Simulation summary

optB88-vdW//r²SCAN+rVV10 run on non-crystalline SiO2 with 4.1 surface OH groups per square nanometer, reaction Ru(tmm)(CO)3 → Ru(tmm)(CO)2* + CO (Ru(tmm)(CO)3 = tricarbonyl(trimethylenemethane)ruthenium) at a full inhibitor layer of HCOOH (bound by HCOOH + OH* → CHO2* + H2O; 4.1 per nm²), 1.45 nm² supercell (remark: not checked against measurements; an unconfirmed saddle; one patch of a glass that a learned potential made; the slab has a lower form) finished: transition-state energy (relative to the separated reactants) = 1.00 eV, activation barrier (from the adsorbed state) = 1.69 eV, shift of the transition-state energy by the inhibitor (inhibited less uninhibited surface, each at its best site) = 0.29 eV
optB88-vdW//r²SCAN+rVV10 run on clean TiN(100) surface, reaction [C4H7O]* + Ru(EtCp)2 → EtCp* + [C4H7O]Ru(EtCp)* (Ru(EtCp)2 = bis(ethylcyclopentadienyl)ruthenium) at a full inhibitor layer of butanal (bound by butanal → C4H7O* + ½ H2; 5.6 per nm²), 1.78 nm² supercell (remark: not checked against measurements; a structure isn't fully relaxed; from a constrained structure, not a true saddle) finished: transition-state energy (relative to the separated reactants) = 6.81 eV, activation barrier (from the adsorbed state) = 7.87 eV
ωB97M-V//r²SCAN+rVV10 run on non-crystalline Al2O3 with 7.2 surface OH groups per square nanometer, reaction O-H* + MoO2Cl2 → O-MoO2Cl* + HCl at a full inhibitor layer of butylamine (bound by BuNH2 + OH* → C4H10N* + H2O; 3.6 per nm²), less one molecule per cell,, 1.11 nm² supercell (remark: not checked against measurements; an unconfirmed saddle; one patch of a glass that a learned potential made; the slab has a lower form) finished: transition-state energy (relative to the separated reactants) = -0.46 eV, activation barrier (from the adsorbed state) = 0.85 eV
HSE06-D3(BJ)//r²SCAN+rVV10 run on amorphous Si3N4 surface with 4.3 NH2 nm⁻² and 4.3 NH nm⁻², reaction N-H* + MoO2Cl2 → N-MoO2Cl* + HCl at a full inhibitor layer of benzotriazole (bound by benzotriazole + NH2* → C6H4N3* + NH3; 3.4 per nm²), less one molecule per cell,, 1.16 nm² supercell (remark: not checked against measurements; its edge-sharing tetrahedra may be unusually reactive; one patch of a glass that a learned potential made; the slab has a lower form) finished: transition-state energy (relative to the separated reactants) = 0.12 eV, activation barrier (from the adsorbed state) = 1.53 eV, reaction energy (from the separated reactants to the adsorbed products) = -0.07 eV, reaction energy (from the separated reactants to the separated products) = -0.26 eV
rev-vdW-DF2//r²SCAN+rVV10 run on bare (0001) face of ruthenium, reaction Hf(NMe2)4 → C8H23HfN4* + H* (by C-H scission; Hf(NMe2)4 = tetrakis(dimethylamido)hafnium) at a full inhibitor layer of trimethoxy(propyl)silane (bound by Si(nPr)(OMe)3 → SiC6H15O3* + ½ H2; 1.9 per nm²), less one molecule per cell,, 1.57 nm² supercell (remark: not checked against measurements; an unconfirmed saddle) finished: transition-state energy (relative to the separated reactants) = -1.17 eV, activation barrier (from the adsorbed state) = 0.25 eV, shift of the transition-state energy by the inhibitor (inhibited less uninhibited surface, each at its best site) = 1.67 eV
rev-vdW-DF2//r²SCAN+rVV10 run on amorphous HfO2 with 6.7 OH per nm², reaction [C6H5S]* + HfCl4 → Cl* + [C6H5S]HfCl3 at a full inhibitor layer of benzenethiol (bound by PhSH + OH* → C6H5S* + H2O; 4.2 per nm²), less one molecule per cell,, 1.19 nm² cell (remark: not checked against measurements; from a constrained structure, not a true saddle; one patch of a glass that a learned potential made; the products lie above the transition state) finished: transition-state energy (relative to the separated reactants) = -0.59 eV
r²SCAN+rVV10 run on bare W(110), reaction Ru(tmm)(CO)3 → Ru(tmm)(CO)2* + CO* (Ru(tmm)(CO)3 = tricarbonyl(trimethylenemethane)ruthenium) at a full inhibitor layer of butanethiol (bound by BuSH → C4H9* + S* + ½ H2; 2.7 per nm²), less one molecule per cell,, 1.48 nm² cell (remark: not checked against measurements; an unconfirmed saddle; the inhibitors move aside, over an unknown barrier) finished: transition-state energy (relative to the separated reactants) = -2.86 eV, activation barrier (from the adsorbed state) = 1.15 eV, shift of the transition-state energy by the inhibitor (inhibited less uninhibited surface, each at its best site) = 2.87 eV